First-principles data

Q: What does r2SCAN+rVV10 with HSE06 band edges give for monolayer SnSe on NbSe2 (remark: this method failed a lab check: a barrier's change between two contacts, against spectra)?
A: The electron barrier is 1.57 eV and the hole barrier is -0.0216 eV.